Simulation summary

[ωB97M-V//r2SCAN+rVV10] amorphous Al2O3 with 7.2 F per nm², reaction Al(OCH3)* + F* + Si(CH3)3(OCH3)(g) → Al(OCH3)2* + SiF(CH3)3(g) at a top Al atom (originally bonded to 2 O and 2 F), 1.11 nm² cell (remark: not checked against measurements; one patch of a glass that a learned potential made; the surface is metastable, as it has a lower form): ΔE of ligand uptake = 0.00 eV
[RPBE//r2SCAN+rVV10] pristine hexagonal La2O3(0001), reaction La* + CH3OH(g) → La(OCH3)* + H* (on O) at a top La atom (originally bonded to 6 O), 1.20 nm² cell (remark: not checked against measurements): ΔE of ligand uptake = -0.30 eV
[ωB97M-V//r2SCAN+rVV10] bare amorphous HfO2 surface, reaction Hf(tfac)* + Htfac(g) → Hf(tfac)2* + H* (on O) (tfac = trifluoroacetylacetonate) at a top Hf atom (originally bonded to 5 O), 1.19 nm² cell (remark: not checked against measurements; a state may be metastable; crowded by its periodic images; one patch of a glass that a learned potential made): ΔE of ligand uptake = -2.11 eV
[rev-vdW-DF2//r2SCAN+rVV10] (10-14) surface of CoCl2, reaction Co* + Cl* + HNMe2(g) → Co(NMe2)* + HCl(g) at a top Co atom (originally bonded to 5 Cl), 1.49 nm² cell (remark: not checked against measurements; its electronic state is in doubt): ΔE of ligand uptake = 0.52 eV
[RPBE//r2SCAN+rVV10] amorphous AlOF model, reaction AlH* + F* + SiH4(g) → AlH2* + SiH3F(g) at a top Al atom (originally bonded to 4 F and 2 O), in a rebuilt form of the surface, 1.39 nm² cell (remark: not checked against measurements; a state may be metastable; one site of one small amorphous model): ΔE of ligand uptake = 0.84 eV
[r2SCAN+rVV10] (10-14) surface of MgCl2, reaction Mg* + pyridine(g) → Mg(py)* (py = pyridine) at a top Mg atom (originally bonded to 5 Cl), 1.56 nm² cell (remark: not checked against measurements): ΔE of ligand uptake = -1.27 eV
[r2SCAN+rVV10] GaF3(01-12) with one added GaF3 unit, reaction Ga(hfac)2* + F* + Hhfac(g) → Ga(hfac)3* + HF(g) at the added Ga atom (originally bonded to 6 F), 2.01 nm² cell (remark: not checked against measurements; a state may be metastable): ΔE of ligand uptake = 0.05 eV
[rev-vdW-DF2//r2SCAN+rVV10] HfF4(100), reaction Hf(acnac)* + F* + Hacnac(g) → Hf(acnac)2* + HF(g) (acnac = 4-iminopent-2-en-2-olate) at a top Hf atom (originally bonded to 6 F), 1.52 nm² cell (remark: not checked against measurements; a state may be metastable): ΔE of ligand uptake = 0.63 eV
[HSE06-D3(BJ)//r2SCAN+rVV10] fluorinated anatase TiO2(101) at an F density of 10.3 per nm², reaction Ti(acac)3* + F* + Sn(acac)2(g) → Ti(acac)4* + SnF(acac)(g) at a top Ti atom (originally bonded to 4 O and 2 F), 1.16 nm² cell (remark: not checked against measurements; a state may be metastable; crowded by its periodic images): ΔE of ligand uptake = 0.43 eV
[r2SCAN+rVV10] F-covered α-cristobalite SiO2(101), 4.9 F per nm², reaction Si* + F* + C2H6(g) → Si(C2H5)* + HF(g) at a top Si atom (originally bonded to 3 O and 1 F), 1.63 nm² cell (remark: not checked against measurements): ΔE of ligand uptake = 1.42 eV
[rev-vdW-DF2//r2SCAN+rVV10] (110) surface of MgF2, reaction Mg* + F* + Al(CH3)3(g) → Mg(CH3)* + AlF(CH3)2(g) at a top Mg atom (originally bonded to 5 F), 1.58 nm² cell (remark: not checked against measurements; a state may be metastable): ΔE of ligand uptake = 1.37 eV
[RPBE//r2SCAN+rVV10] (111) surface of SrF2, reaction Sr* + F* + CH4(g) → Sr(CH3)* + HF(g) at a top Sr atom (originally bonded to 7 F), 1.29 nm² cell (remark: not checked against measurements): ΔE of ligand uptake = 3.22 eV
[rev-vdW-DF2//r2SCAN+rVV10] amorphous AlF3 model, reaction AlCl* + F* + HCl(g) → AlCl2* + HF(g) at a top Al atom (originally bonded to 5 F), 1.39 nm² cell (remark: not checked against measurements; one site of one small amorphous model): ΔE of ligand uptake = 0.44 eV
[ωB97M-V//r2SCAN+rVV10] HfF4(100) with an extra HfF4 formula unit, reaction Hf(acac)3* + F* + Hacac(g) → Hf(acac)4* + HF(g) at the added Hf atom (originally bonded to 6 F), 1.52 nm² cell (remark: not checked against measurements; a state may be metastable; crowded by its periodic images): ΔE of ligand uptake = 0.66 eV
[rev-vdW-DF2//r2SCAN+rVV10] fluorinated β-Ga2O3(010), with 11.6 F per nm², reaction Ga* + TMEDA(g) → Ga(TMEDA)* (TMEDA = tetramethylethylenediamine) at a top Ga atom (originally bonded to 3 F and 2 O), 1.37 nm² cell (remark: not checked against measurements; the surface is metastable, as it has a lower form): ΔE of ligand uptake = -2.39 eV
[ωB97M-V//r2SCAN+rVV10] (0001) surface of LaF3, reaction La(OCH3)2* + F* + Si(CH3)3(OCH3)(g) → La(OCH3)3* + SiF(CH3)3(g) at a top La atom (originally bonded to 9 F), 1.33 nm² cell (remark: not checked against measurements): ΔE of ligand uptake = 0.11 eV
[HSE06-D3(BJ)//r2SCAN+rVV10] surface-fluorinated rutile-type SnO2(110) with an areal F density of 9.3 nm⁻², reaction Sn* + F* + HCl(g) → SnCl* + HF(g) at a top Sn atom (originally bonded to 5 O and 1 F), 1.29 nm² cell (remark: not checked against measurements; sensitive to the slab's thickness): ΔE of ligand uptake = -0.38 eV
[RPBE//r2SCAN+rVV10] (111) surface of rhodium with one adatom, reaction Rh(hfac)2* + Hhfac(g) → Rh(hfac)3* + 0.5 H2(g) at the added Rh atom (originally bonded to 3 Rh), 1.55 nm² cell (remark: not checked against measurements; a state may be metastable; crowded by its periodic images; its electronic state is in doubt; r2SCAN+rVV10's magnetism here may be an artefact): ΔE of ligand uptake = 0.97 eV
[RPBE//r2SCAN+rVV10] F-terminated wurtzite ZnO(10-10) with 11.9 F/nm², reaction Zn(N2H4)* + N2H4(g) → Zn(N2H4)2* at a top Zn atom (originally bonded to 4 F and 1 O), 1.34 nm² cell (remark: not checked against measurements; a state may be metastable; the surface is metastable, as it has a lower form): ΔE of ligand uptake = -0.60 eV
[ωB97M-V//r2SCAN+rVV10] (110) surface of ZnF2, reaction Zn* + CO(g) → Zn(CO)* at a top Zn atom (originally bonded to 5 F), 1.65 nm² cell (remark: not checked against measurements): ΔE of ligand uptake = -0.56 eV
[ωB97M-V//r2SCAN+rVV10] β-ZrF4 (-111) surface, reaction Zr* + F* + Hhfac(g) → Zr(hfac)* + HF(g) at a top Zr atom (originally bonded to 6 F), 1.80 nm² cell (remark: not checked against measurements): ΔE of ligand uptake = -0.18 eV
[RPBE//r2SCAN+rVV10] clean (01-12) surface of Cr2O3, reaction Cr(acac)2* + Hacac(g) → Cr(acac)3* + H* (on O) at a top Cr atom (originally bonded to 5 O), 1.32 nm² cell (remark: not checked against measurements; a state may be metastable; crowded by its periodic images): ΔE of ligand uptake = 0.54 eV
[HSE06-D3(BJ)//r2SCAN+rVV10] fluorinated (-111)-oriented slab of monoclinic ZrO2 with 18.0 × 10¹⁴ fluorine atoms per cm², reaction Zr(acac)2* + F* + Sn(acac)2(g) → Zr(acac)3* + SnF(acac)(g) at a top Zr atom (originally bonded to already come out onto the surface, 6.4 Å from its site, and has 6 F), in a rebuilt form of the surface, 1.33 nm² cell (remark: not checked against measurements; crowded by its periodic images; includes a rearrangement of the surface; the surface has many rebuilt forms, and lower ones may exist; the surface is metastable, as it has a lower form): ΔE of ligand uptake = -0.13 eV
[rev-vdW-DF2//r2SCAN+rVV10] bare (111) facet of bixbyite-structured In2O3, reaction In(OCH3)2* + CH3OH(g) → In(OCH3)3* + H* (on O) at a top In atom (originally bonded to 5 O), 1.78 nm² cell (remark: not checked against measurements; a state may be metastable): ΔE of ligand uptake = -0.67 eV
[r2SCAN+rVV10] clean α-Fe2O3(01-12), reaction Fe* + HCOOH(g) → Fe(HCOO)* + H* (on O) at a top Fe atom (originally bonded to 5 O), 1.35 nm² cell (remark: not checked against measurements): ΔE of ligand uptake = -2.23 eV
[r2SCAN+rVV10] (100) surface of δ-ZnCl2, reaction Zn* + Cl* + Hacac(g) → Zn(acac)* + HCl(g) at a top Zn atom (originally bonded to 4 Cl), 1.82 nm² cell (remark: not checked against measurements): ΔE of ligand uptake = 0.36 eV
[ωB97M-V//r2SCAN+rVV10] fluorinated Y2O3(111) surface of the bixbyite phase at a F coverage of 3.1 nm⁻², reaction Y* + F* + HCl(g) → YCl* + HF(g) at a top Y atom (originally bonded to 3 O and 3 F), 1.94 nm² cell (remark: not checked against measurements): ΔE of ligand uptake = -0.02 eV
[r2SCAN+rVV10] SnF4(001), reaction SnCl3* + F* + SiCl4(g) → SnCl4* + SiFCl3(g) at a top Sn atom (originally bonded to 6 F), 1.65 nm² cell (remark: not checked against measurements; a state may be metastable): ΔE of ligand uptake = -0.18 eV
[RPBE//r2SCAN+rVV10] (111) surface of copper with one adatom, reaction CuCl* + PEt3(g) → CuCl(PEt3)* at the added Cu atom (originally bonded to 3 Cu), 1.37 nm² cell (remark: not checked against measurements): ΔE of ligand uptake = -0.79 eV
[r2SCAN+rVV10] (10-10) surface of LaCl3, reaction La(OiPr)* + Cl* + iPrOH(g) → La(OiPr)2* + HCl(g) at a top La atom (originally bonded to 8 Cl), 1.96 nm² cell (remark: not checked against measurements): ΔE of ligand uptake = 0.45 eV